BaCO3 (Pnma), (001) surface, 4.4 Å film
functional: GLLB-SC
computed lowest direct band-gap energy E_dir: 8.379 eV

NbReSi (P31m), germanium-on-silicon substitution (6-fold site), substituted fraction x = 1/9
functional: PBE
unit cell dimension a: 6.781 Å
c-axis lattice parameter: 3.444 Å
avg. dopant–NN distance (6 neighbors): 2.581 Å
change in average atomic volume: 1.390 %

WMoS4, two-dimensional crystal
functional: HSE06
ionization potential (IP): 6.26 eV

TlGa3Ge4Te4 (Cm), two-dimensional crystal, 1 layer thick
functional: revPBE+D3(BJ)
remark: doubtful: it includes the strain energy of another functional's geometry
ΔHf: -0.04 eV atom⁻¹

scheelite hafnium germanate, nitrogen-on-oxygen substitution, substituted fraction x = 1/16
functional: r²SCAN
remark: doubtful: it includes the strain energy of another functional's geometry
substitution energy E_sub: 4.85 eV

AlNbO4 (Cmmm)
functional: PBEsol
remark: doubtful: it includes the strain energy of another functional's geometry
ΔHf: -2.88 eV atom⁻¹

antimony(III) iodide, two-dimensional crystal
functional: PET-OMat-S (machine-learned potential)
ΔHf: -0.51 eV atom⁻¹

Sn3Si (P-4m2)
functional: PET-OMAD-S (machine-learned potential)
bulk modulus K: 47 GPa